1. amorphous SiO2 slab terminated with OH at an areal density of 4.1 nm⁻², etch step (*O)2SiF2 + HCOOH(g) → (*O)SiF2(OCHO) + *OH (HCOOH breaking the Si-O back bond; once the site has reacted with 1 HF), reacting Si: initial d(Si-F) = 1.57, 1.58 Å, d(Si-O) = 1.60, 1.61 Å, 1.61 Å bond broken, 1.45 nm² supercell: RPBE//r2SCAN+rVV10 (remark: not checked against measurements; one patch of a glass that a learned potential made; one site of one small amorphous model; the surface is metastable, as it has a lower form) adsorption energy E_ads before reaction (negative = exothermic) -0.21 eV, product energy relative to the separated reactants 0.53 eV, reaction energy from separated reactants to product at the most favorable site found 0.20 eV
2. Si(100)(2×1) with two F atoms per dimer (one on each Si), etch step (*Si)CF3 + HF(g) → *SiF + CHF3(g) (HF breaking the last C-Si back bond; once the site has reacted with 2 F2; C in place of the reacting Si atom), cell area 1.18 nm²: r2SCAN+rVV10 (remark: not checked against measurements) adsorption energy E_ads before reaction (negative = exothermic) -0.39 eV